First-principles data

Task: estimate the r2SCAN+rVV10 result for the vanadium zinc antimonide V₄ZnSb₂ (space group I4/mcm).
Answer: ΔH_f -0.2 eV per atom

Q: What does hybrid DFT (HSE06) give for the scandium chromium oxide ScCrO₃ (space group R3̄)?
A: The ΔH_f is -3.0 eV per atom.

Task: estimate the DFT (r2SCAN) result for Sc₆Pd₇Al₁₇ intermetallic (space group Fm3̄m).
Answer: ΔH_f -0.8 eV per atom

Q: What does DFT (r2SCAN) give for ReIrAl₃ intermetallic (space group P3m1)?
A: The ΔH_f is -0.4 eV per atom.

Q: What does hybrid DFT (HSE06) give for NaSnOF3 (space group Pnma)?
A: The ΔH_f is -2.4 eV per atom.

Task: estimate the DFT (r2SCAN) result for BeMgSi₂P₄ (space group I4̄).
Answer: ΔH_f -0.4 eV per atom

Q: What does DFT (r2SCAN) give for BaTiO₄ (space group P4bm)?
A: The ΔH_f is -2.6 eV per atom.

Task: estimate the DFT (r2SCAN) result for Sr₃P₂H₄ (space group P2₁/m).
Answer: ΔH_f -0.8 eV per atom

Task: estimate the r2SCAN+rVV10 result for the copper hafnium iodide Cu₂HfI₆ (space group Pc).
Answer: ΔH_f -0.7 eV per atom

Task: estimate the DFT (r2SCAN) result for MnNb2O6 (space group P21/c).
Answer: ΔH_f -2.7 eV per atom

Q: What does r2SCAN+rVV10 give for Ag₂BaSiTe₄ (space group I4̄2m)?
A: The ΔH_f is -0.6 eV per atom.

Q: What does r2SCAN+rVV10 give for Ga₂CuLi₄AsS₈ (space group P4̄2m)?
A: The ΔH_f is -0.9 eV per atom.

Task: estimate the DFT (r2SCAN) result for W4Re (space group I4/m).
Answer: ΔH_f 0.0 eV per atom

Q: What does r2SCAN+rVV10 give for the magnesium gallium selenide Mg₄Ga₆Se₁₃ (space group I4̄3m)?
A: The ΔH_f is -0.8 eV per atom.

Task: estimate the DFT (r2SCAN) result for ZnSi₂N₂ (space group Pbca).
Answer: ΔH_f -0.6 eV per atom

Task: estimate the DFT (r2SCAN) result for KCdZn2(BO3)2F (space group P-31c).
Answer: ΔH_f -2.2 eV per atom

Q: What does DFT (r2SCAN) give for Pt₈PTe₇ (space group Cm)?
A: The ΔH_f is -0.4 eV per atom.

Task: estimate the DFT (r2SCAN) result for the rubidium calcium tantalum oxide RbCa₂Ta₃O₁₀ (space group P2₁/c).
Answer: ΔH_f -3.2 eV per atom

Q: What does DFT (r2SCAN) give for Pt₃CuAl intermetallic (space group Cmcm)?
A: The ΔH_f is -0.6 eV per atom.

Q: What does r2SCAN+rVV10 give for BeSiSb2 (space group I-42d)?
A: The ΔH_f is 0.0 eV per atom.

Task: estimate the optB86b-vdW result for PbBaTeIF (space group P4/nmm).
Answer: ΔH_f -1.9 eV per atom

Task: estimate the DFT (r2SCAN) result for the zirconium molybdenum carbide Zr₂Mo₂C₃ (space group C2/m).
Answer: ΔH_f -0.6 eV per atom

Task: estimate the DFT (r2SCAN) result for ordered Ta₄Se₀.₅S₀.₅ (space group Cm).
Answer: ΔH_f -0.3 eV per atom

Q: What does DFT (r2SCAN) give for NaLiBe3O4 (space group I41/a)?
A: The ΔH_f is -2.6 eV per atom.

Q: What does DFT (r2SCAN) give for the calcium lanthanum tantalum oxide Ca₂LaTaO₆ (space group R3)?
A: The ΔH_f is -3.4 eV per atom.

Q: What does r2SCAN+rVV10 give for the lithium bismuth titanium oxide LiBiTiO₄ (space group P2₁/c)?
A: The ΔH_f is -2.4 eV per atom.

Task: estimate the DFT (r2SCAN) result for the lanthanum beryllium silicide La₂Be₂₉Si₄ (space group P321).
Answer: ΔH_f -0.1 eV per atom

Task: estimate the rev-vdW-DF2 result for SbI₃Br₂Cl₆ (space group P1̄).
Answer: ΔH_f -0.5 eV per atom

Task: estimate the r2SCAN+rVV10 result for Zn₁₁Se₁₀Cl₂ (space group P4̄m2).
Answer: ΔH_f -0.9 eV per atom

Q: What does DFT (r2SCAN) give for Ni (space group P4132)?
A: The ΔH_f is 0.1 eV per atom.

Q: What does DFT (r2SCAN) give for the rubidium hafnium boride RbHf₃B₉ (space group P6/mmm)?
A: The ΔH_f is -0.6 eV per atom.

Task: estimate the r2SCAN+U result for AgMo₂P₃O₁₂ (space group C2).
Answer: ΔH_f -2.2 eV per atom